Calculated properties

[r2SCAN meta-GGA] Tl₆TeO₁₂ (space group R-3): rms displacement along one axis at 298 K (Tl) = 0.081 Å, rms displacement along one axis at 298 K (Te) = 0.064 Å, rms displacement along one axis at 298 K (O) = 0.092 Å
[r2SCAN meta-GGA] Ba₅O(PO₄)₃ (space group P6₃/m): rms displacement along one axis at 298 K (Ba) = 0.098 Å, rms displacement along one axis at 298 K (P) = 0.083 Å, rms displacement along one axis at 298 K (O) = 0.139 Å
[r2SCAN meta-GGA] Pr2SiO4Te (space group Pbcm): rms displacement along one axis at 298 K (Pr) = 0.076 Å, rms displacement along one axis at 298 K (Si) = 0.064 Å, rms displacement along one axis at 298 K (O) = 0.080 Å, rms displacement along one axis at 298 K (Te) = 0.087 Å
[r²SCAN+rVV10] HfTiS₄ (space group C2/m): rms displacement along one axis at 298 K (Hf) = 0.094 Å, rms displacement along one axis at 298 K (Ti) = 0.123 Å, rms displacement along one axis at 298 K (S) = 0.087 Å
[r2SCAN meta-GGA] Ca₄TiN₄ (space group P-1): rms displacement along one axis at 298 K (Ca) = 0.084 Å, rms displacement along one axis at 298 K (Ti) = 0.063 Å, rms displacement along one axis at 298 K (N) = 0.086 Å
[r2SCAN meta-GGA] CaTiO₃ (space group P2₁/c): rms displacement along one axis at 298 K (Ca) = 0.088 Å, rms displacement along one axis at 298 K (Ti) = 0.069 Å, rms displacement along one axis at 298 K (O) = 0.090 Å
[r2SCAN meta-GGA] CsNi(CN)₂Cl (space group I4/mmm): rms displacement along one axis at 298 K (Cs) = 0.182 Å, rms displacement along one axis at 298 K (Ni) = 0.118 Å, rms displacement along one axis at 298 K (C) = 0.126 Å, rms displacement along one axis at 298 K (N) = 0.142 Å, rms displacement along one axis at 298 K (Cl) = 0.151 Å
[r²SCAN+U] Li2FeF5 (space group C2/c): rms displacement along one axis at 298 K (Li) = 0.135 Å, rms displacement along one axis at 298 K (Fe) = 0.088 Å, rms displacement along one axis at 298 K (F) = 0.113 Å
[r2SCAN meta-GGA] RuBe₂ (space group P6₃/mmc): rms displacement along one axis at 298 K (Ru) = 0.057 Å, rms displacement along one axis at 298 K (Be) = 0.074 Å
[r²SCAN+rVV10] Cs7Cd3Br13 (space group I4/mcm): rms displacement along one axis at 298 K (Cs) = 0.197 Å, rms displacement along one axis at 298 K (Cd) = 0.165 Å, rms displacement along one axis at 298 K (Br) = 0.199 Å
[r²SCAN+rVV10] Mg₂Al₂Se₃S₂ (space group P-3m1): rms displacement along one axis at 298 K (Mg) = 0.110 Å, rms displacement along one axis at 298 K (Al) = 0.100 Å, rms displacement along one axis at 298 K (Se) = 0.097 Å, rms displacement along one axis at 298 K (S) = 0.104 Å
[r2SCAN meta-GGA] K₂SrZn₂O₄ (space group C2/m): rms displacement along one axis at 298 K (K) = 0.127 Å, rms displacement along one axis at 298 K (Sr) = 0.086 Å, rms displacement along one axis at 298 K (Zn) = 0.098 Å, rms displacement along one axis at 298 K (O) = 0.096 Å
[r2SCAN meta-GGA] CaP₃ (space group P-1): rms displacement along one axis at 298 K (Ca) = 0.105 Å, rms displacement along one axis at 298 K (P) = 0.091 Å
[r²SCAN+rVV10] Mg2P2Se6 (space group R-3): rms displacement along one axis at 298 K (Mg) = 0.128 Å, rms displacement along one axis at 298 K (P) = 0.102 Å, rms displacement along one axis at 298 K (Se) = 0.116 Å
[r2SCAN meta-GGA] Ca₃MoO₆ (space group R-3): rms displacement along one axis at 298 K (Ca) = 0.079 Å, rms displacement along one axis at 298 K (Mo) = 0.065 Å, rms displacement along one axis at 298 K (O) = 0.084 Å
[r2SCAN meta-GGA] Zn₂SeS (space group P-4m2): rms displacement along one axis at 298 K (Zn) = 0.108 Å, rms displacement along one axis at 298 K (Se) = 0.093 Å, rms displacement along one axis at 298 K (S) = 0.093 Å
[r²SCAN+rVV10] ZnTe (space group P6422): rms displacement along one axis at 298 K (Zn) = 0.137 Å, rms displacement along one axis at 298 K (Te) = 0.112 Å
[r2SCAN meta-GGA] SrB₄O₇ (space group Pmn2₁): rms displacement along one axis at 298 K (Sr) = 0.077 Å, rms displacement along one axis at 298 K (B) = 0.058 Å, rms displacement along one axis at 298 K (O) = 0.062 Å
[r2SCAN meta-GGA] Zr₆N (space group P-31m): rms displacement along one axis at 298 K (Zr) = 0.074 Å, rms displacement along one axis at 298 K (N) = 0.074 Å
[r2SCAN meta-GGA] Sr₂V₂O₇ (space group P-1): rms displacement along one axis at 298 K (Sr) = 0.094 Å, rms displacement along one axis at 298 K (V) = 0.078 Å, rms displacement along one axis at 298 K (O) = 0.107 Å
[r²SCAN+rVV10] Ba2CaAl2As4 (space group C2/m): rms displacement along one axis at 298 K (Ba) = 0.107 Å, rms displacement along one axis at 298 K (Ca) = 0.098 Å, rms displacement along one axis at 298 K (Al) = 0.095 Å, rms displacement along one axis at 298 K (As) = 0.093 Å
[r2SCAN meta-GGA] YAgSeS (space group P2₁): rms displacement along one axis at 298 K (Ag) = 0.152 Å, rms displacement along one axis at 298 K (Y) = 0.096 Å, rms displacement along one axis at 298 K (Se) = 0.099 Å, rms displacement along one axis at 298 K (S) = 0.100 Å
[r2SCAN meta-GGA] Pt₅ZnP (space group P4/mmm): rms displacement along one axis at 298 K (Pt) = 0.074 Å, rms displacement along one axis at 298 K (Zn) = 0.093 Å, rms displacement along one axis at 298 K (P) = 0.070 Å
[r2SCAN meta-GGA] AlB2-type MgB₂: rms displacement along one axis at 298 K (Mg) = 0.070 Å, rms displacement along one axis at 298 K (B) = 0.064 Å